smithsonite (zinc carbonate); LDA; calculated band gap: 3.7 eV
monoclinic Ge2 S3 Sn2 Te3 in P21; optB88-vdW; electron effective mass: 0.44 electron masses
tetragonal lead tin selenide PbSn4Se5 (100) in I4/mmm, 4.2 Å film; MACE-MPA-0 (machine-learned potential); surface energy: 0.1 J/m²
In2TeSe in Cm; r2SCAN+D3(BJ) (remark: doubtful: it includes the strain energy of another functional's geometry); formation energy: -0.5 eV per atom
rhombohedral Li-Mg-Pt-Ni compound Li2Mg4PtNi in R-3m, neutral magnesium antisite on the platinum site (Mg_Pt), 32-atom cell; LDA; density of states within about 0.4 eV of the Fermi level: 0.407 states/eV per atom
trigonal indium gallium aluminum antimonide InGa4AlSb6 in P3m1, mercury incorporated on the gallium sublattice (Hg_Ga) (site 2 of 4), 1 in 12; PBE; lattice constant a: 4.454 Å; lattice constant c: 21.82 Å; mean distance from the doped site to its 4 nearest neighbours: 2.807 Å; change in volume per atom: 0.777 %
rhombohedral Br1 Hg2 P1 (11-20) in R3m, 6.4 Å film; PBEsol; mean distance to the nearest neighbour: 2.462 Å; distance between the film's outermost nuclei: 4.895 Å; shortest distance between two atoms: 2.383 Å
tetragonal Al5 Bi1 Sb4 in I-4m2, selenium incorporated on the bismuth sublattice (Se_Bi), 1 in 5; PBE (remark: doubtful); substitution energy: -0.6 eV
niobium tungsten silicide NbWSi4, (010)-oriented film, about 12 Å thick ({001} on the underlying tetragonal axes), with Ge for the outermost Si; PBE; calculated band gap: 0.0 eV
triclinic Ge11 Si3 in P1, antimony incorporated on the germanium sublattice (Sb_Ge) (site 6 of 11), 1 in 22; r2SCAN+rVV10 (remark: doubtful); substitution energy: 1.0 eV
trigonal Cd2 I1 P1 (11-20) in P3m1, 6.5 Å film; HSE06@PBE; calculated smallest direct gap: 2.284 eV
orthorhombic titanium tantalum silicide TiTaSi4 in F222, molybdenum incorporated on the titanium sublattice (Mo_Ti), 1 in 6; r2SCAN; density of states within about 0.4 eV of the Fermi level: 0.294 states/eV per atom
Ti2CN in R-3m, (10-10) surface, 3.5 Å film; PBEsol; density of states within about 0.2 eV of the Fermi level: 0.380 states/eV per atom
cubic Be-Ni compound BeNi (110) in Pm-3m, 9.1 Å film; WC; density of states within about 0.2 eV of the Fermi level: 0.428 states/eV per atom
orthorhombic lanthanum silver hafnium oxide LaAgHf2O6 in Pmn21, neutral interstitial oxygen (O_i), 40-atom cell, from the pure elements; SevenNet-l3i5+D3(BJ) (machine-learned potential); formation energy: 1.2 eV
Al2GaAs3 in P3m1, (11-20) surface, 4.0 Å film; MACE-MPA-0 (machine-learned potential); surface energy: 0.6 J/m²
rhombohedral C2 Hf1 Si1 (11-20) in R3m, 8.3 Å film; HSE06@PBE; ionization energy: 4.1 eV
germanium selenide, neutral selenium-site vacancy (V_Se) in a sheet, 36-atom cell, Se-rich; revPBE (remark: doubtful: it includes the strain energy of another functional's geometry); formation energy: 1.5 eV
cubic Ca-Sc-Pt compound CaScPt4 in F-43m; WC; density of states within about 0.4 eV of the Fermi level: 0.672 states/eV per atom
Al6GaBAs8 in P3m1; PBEsol; shear modulus (Hill average): 39.24 GPa; Young's modulus (Hill average): 100.2 GPa; elastic constant C11: 128.0 GPa; elastic constant C12: 51.88 GPa; elastic constant C13: 37.63 GPa; elastic constant C33: 167.0 GPa
tetragonal HZO in I41/a, copper incorporated on the hafnium sublattice (Cu_Hf), 1 in 4; PBEsol; lattice constant a: 5.062 Å; lattice constant c: 10.36 Å; mean distance from the doped site to its 4 nearest neighbours: 1.914 Å; change in volume per atom: 0.537 %
Sc4COCl4, neutral C-on-Cl antisite (site 1 of 2) in a sheet, 20-atom cell, from the pure elements; r2SCAN (remark: doubtful: it includes the strain energy of another functional's geometry); formation energy: 5.1 eV
Al1 B1 N2, isolated sheet; PBE; lattice constant a: 2.773 Å; lattice constant b: 4.998 Å; height between the outermost atoms: 0.000 Å
orthorhombic magnesium cadmium lead oxide MgCdPbO4 in Imma; LDA (remark: doubtful); density of states within about 0.4 eV of the Fermi level: 0.063 states/eV per atom
rhombohedral Al2 B1 In1 Sb4 in R3m; r2SCAN (remark: doubtful); density of states within about 0.4 eV of the Fermi level: 0.058 states/eV per atom
Yb in Fm-3m, neutral H interstitial, 27-atom cell; PBEsol (remark: doubtful; 4f moments left out); net spin moment of the cell: 0.013 μB; largest spin moment on one atom: 0.000 μB
S1 Sb4 Se5, neutral selenium-site vacancy (V_Se) (site 2 of 3) in a sheet, 20-atom cell; PBEsol; ionization energy: 4.9 eV
Y2PtZn in P4/mmm; PET-OMat-S (machine-learned potential); formation energy: -0.8 eV per atom
orthorhombic rubidium oxide RbO in Immm; HSE03; calculated band gap: 3.2 eV
hexagonal tantalum niobium nitride TaNbN2 (11-20) in P-6m2, 7.3 Å film; PBE; density of states within about 0.2 eV of the Fermi level: 0.507 states/eV per atom
beta-gallium selenide, isolated sheet, 1 layer; PBEsol+D3(BJ); ionization energy: 5.9 eV; vs experiment: GaSe (phase not stated): ionisation energy 5.4 eV
tetragonal N4 S1 Se3 Ta4 in I4mm; PET-OMat-S (machine-learned potential); bulk modulus: 176 GPa